r2SCAN meta-GGA predicts that BaMnP [P4/nmm, No. 129] has a ρ of 4.42 g/cm^3, a decomposition energy (negative if stable) of 37 meV atom⁻¹, a cohesive energy of 3.80 eV/atom and a density of states at the Fermi level of 0.33 per eV per atom.
r2SCAN meta-GGA predicts that Li3FeVO5 [Cm, No. 8] has a net magnetic moment μ of 0.00 μB per atom.
r2SCAN meta-GGA gives NaAgI2 [Cmmm, No. 65] an optical dielectric constant calculated with r2SCAN of 4.59.
DFT (PBE) predicts that LaEuAl2O6 [R32, No. 155] has a bulk modulus B0 of 179 GPa.
r²SCAN+U gives Ni2MnF6 [P-421m, No. 113] a net magnetic moment μ of 0.00 μB per atom.
r2SCAN meta-GGA gives RbReF5 [C2/m] a largest atomic magnetic moment of 1.41 Bohr magnetons, a Js of 0.00 T and a lowest energy among non-FM spin configurations, referenced to FM of -66 meV per magnetic atom.
r2SCAN meta-GGA gives Ba2TiGe2 [Ibam, No. 72] a ΔEf of -0.64 eV/atom.
r²SCAN+rVV10 predicts that β-NaFeO2-type LiInS2 has a ΔEf of -1.12 eV/atom.
r²SCAN+rVV10 gives TlZn3PTe3 [R3m, No. 160] a ρ of 6.08 g/cm^3, a decomposition energy (negative if stable) of 100 meV atom⁻¹ and a cohesive energy of 2.66 eV/atom.
r²SCAN+U predicts that Ca2Cu3Mn3O12 [P-1, No. 2] has a ρ of 4.42 g/cm^3 and a decomposition energy (negative if stable) of 67 meV atom⁻¹.
r²SCAN+rVV10 gives LuAl3Se6 [P-31c] a ΔEf of -1.24 eV/atom.
r2SCAN meta-GGA predicts that NbVBC [Cmcm] has a cell volume per atom of 10.3 Å^3/atom.
HSE06 hybrid DFT gives CsCuF4 [P4/mmm, No. 123] a theoretical smallest valence-to-conduction band separation at the same k-point of 3.29 eV and a ρ of 4.67 g/cm^3.
r²SCAN+rVV10 predicts that PbBiO2F [P4/nmm, No. 129] has a ρ of 9.16 g/cm^3, a decomposition energy (negative if stable) of 20 meV atom⁻¹ and a cohesive energy of 4.14 eV/atom.
r²SCAN+rVV10 gives NbO2Br [Pnma, No. 62] a cell volume per atom of 17.3 Å^3/atom.
r2SCAN meta-GGA predicts that brookite TiO2 [Pbca] has a net magnetic moment μ of 0.00 μB per atom.